1. isolated Sb adatom at the A step of stepped Ni(111) (square microfacet): transition-state theory on RPBE (remark: the same calculation in r2SCAN+rVV10 missed its lab check on barriers) hopping rate per path along the step edge, at its foot, at 25 °C 2e+06 s⁻¹, hopping rate per path along the step edge, at its foot, at 100 °C 3.4e+07 s⁻¹, hopping rate per path along the step edge, at its foot, at 250 °C 8.5e+08 s⁻¹, hopping rate per path along the step edge, at its foot, at 400 °C 5.1e+09 s⁻¹
2. reaction intermediate for the protolytic cleavage Ta(OH)3I2 + H2O → Ta(OH)4I + HI (gas phase), S = 0, reacting bonds present: only the original H-O and the newly formed Ta-O: PW6B95-D3(BJ)//ωB97X-D3(BJ) (remark: not checked against measurements) enthalpy relative to the separated reactants at 298 K -18.8 kJ mol⁻¹
3. beta-Si3N4, carbon–titanium complex (C_Si–Ti_Si), spin-polarized, total moment 0 μB at charge state -2 and 1 μB at charge state -3, not the lowest-energy structure but a metastable one at charge state -3: DD-r2SCAN (remark: the spin is unsure; such barriers missed their lab check, and real ones can be far lower) classical barrier for electron capture at charge state -2 (configuration-coordinate diagram) 0.18 eV, Marcus barrier height for electron trapping at the defect with charge -2 0.17 eV
4. 4H-SiC (P63mc, hexagonal), complex formed by sulfur at the carbon position and vanadium at the silicon position, 4H polytype, charge +1, spin 1, on the quasi-cubic site of C and the quasi-cubic site of Si, about C3v symmetry, nucleus: S with 3 Si at 2.18 Å and 1 V at 2.31 Å, part of the defect, 2.31 Å from the atom with the most spin: HSE06 hybrid DFT (remark: the isotropic part lacks core polarization) ³³S A-tensor eigenvalue with the smallest absolute value -10.3 MHz, principal component of A(³³S) with the second-largest magnitude -10.3 MHz, largest-magnitude principal value of the ³³S hyperfine tensor -11.3 MHz
5. Pd (Fm-3m, cubic), I at a vacancy trap site: r2SCAN+rVV10 on rescaled r2SCAN geometries (remark: not checked against measurements; run without spin, though r2SCAN would give the crystal moments; the small cell strains the interstitial, raising its energy) log₁₀(N_vac/N_host) for a trapped I fraction of 0.5 at T = 100 °C -70.0, log₁₀(N_vac/N_host) for a trapped I fraction of 0.5 at T = 400 °C -38.9, log₁₀(N_vac/N_host) for a trapped I fraction of 0.5 at T = 800 °C -24.4
6. surface reaction SiHN(C(CH3)(NCH(CH3)2))(CH(CH3)2)(ads) → iPr-amd(ads) + SiH(ads) on the Co/Si termination of CoSi2(110), iPr-amd: N,N'-diisopropylacetamidinate: optB88-vdW//rev-vdW-DF2 (remark: not checked against measurements) reaction energy with each species adsorbed separately -0.45 eV
7. CH3 adsorbed on silicon-terminated PtSi(011) (lattice axes b < a < c) with a precoverage of 6.3 Cl per nm², A = 1.58 nm²: optB88-vdW//rev-vdW-DF2 (remark: the same calculation in rev-vdW-DF2 missed its lab check on clean surfaces; the surface itself rearranges) adsorption energy E_ads (negative = bound) -1.81 eV, shift in adsorption energy vs. the clean surface (positive if weaker) 1.18 eV
8. wurtzite ZnS with Cd on 41.7% of the cation sites, stress-free, one quasi-random Zn28Cd20S48 cell: r2SCAN+rVV10 mean in-plane Born effective charge of Zn (plane normal to c) 1.98 e, Z*_33(Zn), mean, with axis 3 along c 2.07 e, mean in-plane Born effective charge of Cd (plane normal to c) 2.07 e, Z*_33(Cd), mean, with axis 3 along c 2.17 e, mean in-plane Born effective charge of S (plane normal to c) -2.02 e, Z*_33(S), mean, with axis 3 along c -2.11 e
9. perovskite SrZrO3 supercell of 8 formula units with 2 Zr replaced by Sc and 1 O removed, lowest-energy ordering sampled, stress-free Pm structure, pseudocubic axes labeled so that a ≤ b ≤ c: DFT-LDA (remark: not checked against measurements) length of lattice vector a 4.039 Å, b 4.042 Å, lattice parameter c 4.050 Å, cell volume per formula unit 66.12 Å³, average bond angle at anions shared by neighboring octahedra 154.8 °, largest deviation of α, β or γ from 90° 0.4 °
10. surface reaction PH2_ads → PH_ads + H_ads on single-crystal Cu(111): harmonic transition-state theory on rev-vdW-DF2 (remark: this method missed its lab check on barriers) log10 of the forward rate constant in s⁻¹ at 200 °C 8.0, log10 of the forward rate constant in s⁻¹ at 300 °C 8.8, log10 of the forward rate constant in s⁻¹ at 400 °C 9.4, log10 of the reverse rate constant in s⁻¹ at 300 °C, per site at unit coverages 8.2
11. amorphous In-Ga oxide (In:Ga = 3:1), O atom (bonded to 2 In and 2 Ga; 3.76 Å from the defect) at an O vacancy (charge +2; the missing O was bonded to 4 In; nearest metals In at 2.2 Å, In at 2.4 Å, In at 2.7 Å, In at 2.7 Å and In at 3.3 Å): r2SCAN meta-GGA (remark: such values missed their lab check; a learned potential made the glass; includes a lasting rearrangement of the glass) C_Q (e²qQ/h) of ¹⁷O -2.29 MHz, η_Q 0.47
12. antipolar orthorhombic (Pbca) ZrO2 with Sc on 6.25% of the cation sites and H on 3.12% of the anion sites, stress-free, one quasi-random Zr30Sc2O62H2 cell: r2SCAN meta-GGA (remark: not checked against measurements) pseudocubic short-axis length 5.041 Å, middle pseudocubic lattice parameter 5.100 Å, longest cell edge in the pseudocubic setting 5.259 Å
13. pseudomorphic Al0.25Ga0.75N/GaN(0001), N atom (bonded to 4 Ga at 1.91 to 1.97 Å; 2.6 Å from the defect's centre; 1.6 Å into the GaN from the interface at the Ga face (0001) of GaN) at an N vacancy with added F (charge 0; 2.2 Å into the GaN from the interface at the Ga face (0001) of GaN) in a stack: PBEsol ΔSCF on HSE06 geometries (remark: atoms' shifts narrowly missed their lab check; one small model of the interface; the alloy is an ordered stand-in) N 1s core-level shift (CLS) from the mean binding energy inside the GaN in the absence of the defect 0.04 eV, initial-state component of the N 1s binding-energy shift, referenced to the average peak position inside the pristine GaN 0.01 eV, core-hole relaxation part of the N 1s chemical shift with respect to the mean line inside the defect-free GaN 0.03 eV
14. amorphous In-Zn oxide (In:Zn = 1:5), Zn atom (bonded to 4 O; to 5 O without the defect; 2.28 Å from the defect) at interstitial H (charge +1; as a hydroxyl; nearest metals Zn at 2.3 Å, Zn at 2.4 Å, Zn at 2.8 Å, Zn at 2.8 Å and Zn at 2.8 Å): HSE06 on r2SCAN geometries (remark: such values missed their lab check; a learned potential made the glass) ⁶⁷Zn quadrupolar coupling constant C_Q 27.2 MHz
15. monoclinic ZrO2 (P21/c), Cl on O's site, charge 0, at a 3-fold site of O, C1 symmetry, atom: the defect's Cl, with 3 Zr and 9 O as neighbours: r2SCAN meta-GGA largest principal self-force constant with all other atoms frozen 24.1 eV/Å², middle eigenvalue of the on-site force-constant matrix with all other atoms held fixed 9.53 eV/Å², minimum principal value of the onsite force-constant tensor Φ_ii (all other atoms clamped) 4.63 eV/Å²
16. amorphous SiO2 slab bearing 4.1 OH per square nanometer of surface, band of the O-H stretch of OH bonded to Si (one mode per cell) at the reacting site after the step O-H* + O-Ru(EtCp)* → (O)2Ru* + EtCpH (earlier: Ru(EtCp)(dmpd) binds at O-H and loses dmpd as Hdmpd; dmpd = 2,4-dimethylpentadienyl), simulation cell of 1.5 nm²: r2SCAN+rVV10 (remark: not checked against measurements; one small patch, and a learned potential made the glass; the product may have lower forms) infrared intensity per cell for polarization perpendicular to the surface 2.8 km/mol
17. RuCl2(CO)3 on Ru(0001) with 3.9 preadsorbed CH3 per nm², A = 1.02 nm²: RPBE//rev-vdW-DF2 (remark: the same calculation in rev-vdW-DF2 missed its lab check on clean surfaces; it may split as it lands) adsorption energy E_ads (negative = bound) -1.95 eV
18. a 4-atom Mg cluster on bare WC(0001), ending in W, lowest form found, unreacted with the surface: RPBE (remark: the same calculation in r2SCAN+rVV10 missed its lab check) −E_form per atom of the adsorbed cluster, relative to isolated adatoms (positive = stable) 0.25 eV, formation energy per atom relative to the bulk metal -0.20 eV, average binding energy per atom of the supported cluster, free-atom reference (positive = bound) 1.53 eV, E_frag (2 + 2 atoms, fragments adsorbed) 0.42 eV
19. VN (P-6m2, hexagonal), vacancy-assisted iron migration, on the V sublattice, in a pair with one V vacancy: RPBE on r2SCAN geometries μ(Fe) in the lowest-energy state 2.36 μB
20. Pb on Mo's site in free-standing monolayer 2H-MoS2: HSE06 hybrid DFT (remark: the same atoms are lower as another defect; such values missed their lab check) transition level ε(0/+1) measured from the VBM 0.42 eV, transition level ε(0/+1) measured down from the CBM 1.80 eV, position of the +1/0 defect transition level relative to E_vac -5.95 eV, transition level ε(-1/0) measured from the VBM 1.25 eV, transition level ε(-1/0) measured down from the CBM 0.97 eV, position of the 0/-1 defect transition level relative to E_vac -5.12 eV
21. Ge-I, substitutional ruthenium impurity, at the measured lattice, charge -1, spin 1/2, about C3v symmetry, nucleus: Ge with 4 Ge at 2.44 to 2.45 Å, 8.08 Å from the atom with the most spin, mean of 3 alike: HSE06 hybrid DFT (remark: sensitive to the k-mesh; the isotropic part lacks core polarization) isotropic hyperfine coupling A_iso of the ⁷³Ge nucleus -9.69 MHz, ⁷³Ge dipolar hyperfine constant T (A∥ = a_iso + 2T) -0.24 MHz
22. O vacancy near the interface of orthorhombic Hf0.5Zr0.5O2(100) on amorphous Al2O3, 0.1 Å into the orthorhombic Hf0.5Zr0.5O2 from interface 2, at a site bonded to 1 Al + 1 Hf + 1 Zr: HSE06 hybrid DFT (remark: one site in one model; this method missed its lab check) U_eff (q = +1) -0.67 eV
23. gallium zinc oxide (amorphous, 1 Ga per 1 Zn), Zn atom (bonded to 4 O; 3.76 Å from the defect) at interstitial H (charge +1; as a hydroxyl; nearest metals Zn at 2.5 Å, Ga at 2.5 Å, Zn at 2.5 Å, Zn at 2.6 Å and Ga at 2.8 Å): LAK on r2SCAN geometries (remark: such values missed their lab check; a learned potential made the glass; includes a lasting rearrangement of the glass) ⁶⁷Zn quadrupolar coupling constant C_Q -18.0 MHz
24. bcc Fe (Im-3m), Zn on Fe's site: RPBE (remark: this method missed its lab check) elastic dipole P, with P_ij = P δ_ij (positive for expansion of the host) 4.6 eV
25. transition state of the gas-phase ligand exchange TaH3Cp2 + AlCl3 → TaH3CpCl + AlCpCl2, singlet channel, step 2 out of 2: ωB97X-D3(BJ) Ta–C separation for the bond that undergoes scission in the reaction 2.56 Å, Mayer bond order of the reaction's scissile Ta–C bond 0.52, Al–Cl separation for the bond that undergoes scission in the reaction 2.24 Å, Mayer bond order of the reaction's scissile Al–Cl bond 0.74, Ta–Cl separation for the bond created by the reaction 2.57 Å, Ta-Cl Mayer bond order (bond formed by the reaction) 0.47
26. indium gallium oxide (amorphous, 1 In per 5 Ga), O atom (bonded to 3 Ga; 3.50 Å from the defect) at an O vacancy (charge +2; the missing O was bonded to 2 In and 2 Ga; nearest metals Ga at 1.7 Å, Ga at 2.2 Å, In at 2.5 Å, In at 2.9 Å and Ga at 3.1 Å): HSE06 on r2SCAN geometries (remark: such values missed their lab check; a learned potential made the glass; includes a lasting rearrangement of the glass) C_Q (e²qQ/h) of ¹⁷O 4.79 MHz
27. the reaction Al(CH3)3* → Al(CH3)2* + CH3* on Rh(111) precovered with 1.9 acac per nm², 1.57 nm² cell, acac: acetylacetonate: optB88-vdW//rev-vdW-DF2 (remark: the same calculation in rev-vdW-DF2 missed its lab check on clean surfaces' barriers) E_TS − E(gas-phase reactant) -1.84 eV
28. Pd2Si (P-62m, hexagonal), beryllium at the silicon position, lowest-energy inequivalent site, rich limits bounded by the elemental phases or spontaneous vacancy formation, competing compounds not considered: RPBE on r2SCAN geometries (remark: not checked against measurements) defect formation energy of dissolved Be, Pd-rich chemical potentials, bulk Be reference -1.34 eV, defect formation energy of dissolved Be, Si-rich chemical potentials, bulk Be reference 0.65 eV
29. O_i near the a-SiO2/a-InGaZnO4 interface, 4.7 Å into amorphous InGaZnO4 from interface 1, bonded to 1 Ga + 1 In + 1 O at charge +2 and to 2 Ga + 2 In at charge -2: r2SCAN meta-GGA (remark: one site in one model; the defect moves or rebonds away from this site; its depth differs with its charge; the same calculation in HSE06 missed its lab check) U_eff (q = +1) -0.06 eV
30. AlSc (Pm-3m, cubic), free-standing (100) slab, 0.84 nm thick,, 5 atomic planes thick, aluminum outermost on each side: r2SCAN meta-GGA DOS at E_F 0.419 states/(eV atom)
31. H at an interstitial site in amorphous Ga-Zn oxide (Ga:Zn = 1:5 at. ratio), Δμ = 0 relative to ½H2, E_F = CBM, sample 3 with 150 atoms: HISS (remark: a learned potential made the glass; not checked against measurements) lowest defect formation energy over all sites, charge state +1 -0.48 eV
32. beta-Ga2O3 (C2/m, monoclinic), beryllium–carbon complex (Be_Ga–C_O), minimum-energy configuration at every charge state: DD-r2SCAN (remark: not checked against measurements) defect relaxation volume in charge state +1 at E_F = E_VBM 3.6 Å³, charge-state +1 relaxation volume, Fermi level pinned to the conduction band edge 10.8 Å³, dE_f/dε_∥ ((001) biaxial strain, tension positive, charge state +1, E_F = E_VBM) -19 meV/%, strain coefficient of the formation energy for uniaxial stress along [100], tension positive, charge state q = +1, E_F = VBM -4 meV/%